DFT results

Q: What does HSE06@PBE give for SnSi5C6 (space group R3) (-1% uniaxial deformation along [0001])?
A: The computed minimum direct band gap is 3.667 eV.

Q: What does PBE0 give for Cs3RbOI2 (space group Immm) (biaxial ε_∥ = -1%, (001) plane)?
A: The computed minimum direct band gap is 2.654 eV.

Q: What does mTASK give for AgCuCdSiTe4 (space group I-4) (+0.8% biaxial strain in the (001) plane)?
A: The computed minimum direct band gap is 1.193 eV.

Q: What does hybrid DFT (HSE06) give for ScBiSe3 (space group P21/m)?
A: The computed minimum direct band gap is 1.753 eV, the directional harmonic mean hole mass ⟨1/m_h*⟩⁻¹ is 0.471 m₀, the G_Hill is 15.45 GPa, the isotropic Young's modulus in the Voigt–Reuss–Hill (VRH) scheme is 39.53 GPa, the ν_H is 0.279 and the longitudinal sound velocity v_l (polycrystalline) is 2.981 km s⁻¹.